DFT results

Task: estimate the PET-OMat-S (machine-learned potential) result for As3Al2N3P2 [Cm, monoclinic].
Answer: bulk modulus B 42 GPa

Task: estimate the vdW-DF-C09 result for BaBi [P63/mmc, hexagonal].
Answer: average volume per atom 43.5 A^3/atom

Q: What does mBEEF give for NbMoAl6 [P4/mmm, tetragonal] (uniaxial ε_[001] = -4.5%, ε⊥ = 0)?
A: The density of states within about 0.2 eV of the Fermi energy is 0.445 states/eV per atom, the energy difference ΔE with respect to the unstrained lattice is 28.15 meV atom⁻¹ and the σ (uniaxial, tension positive) is -13.64 GPa.

Q: What does PBEsol give for Ti7Ni [Im-3m, cubic]?
A: The bulk modulus B is 123 GPa.